We ran B3LYP-D4/C-PCM with 12 explicit outer waters on the aqueous [Ce(C7H4O3)(H2O)6]⁺ ion (square antiprismatic, doublet, ligand bound by 1 carboxyl O and 1 phenolic O; ligand, in any protonation state: salicylate) and found that its average cerium–phenolic O bond length is 2.367 Å, its ⟨r(Ce–O_carboxyl)⟩ is 2.393 Å, its mean Ce–O(water) bond distance is 2.635 Å, its total number of HBs donated to the outer solvating waters is 12 and its total number of HBs accepted from the outer solvating waters is 5.